According to DFT (LDA), MgGePAs in I212121 has a theoretical band gap of 1.16 eV.

According to WC, rhombohedral Ag2F6RbRh in R-3, No. 148 ((11-20)-plane biaxial strain: -0.8%) has a theoretical smallest direct gap of 1.753 eV.

At the DFT-PBEsol level, rhombohedral AlNb2V3 in R-3m, No. 166 shows a lowest optical phonon at the zone centre (negative if imaginary) of 141.1 cm⁻¹.

According to DFT-r2SCAN, trigonal CdF6SrZn in P312, No. 149 ((0001)-plane biaxial strain: +2%) has a theoretical smallest direct gap of 4.948 eV.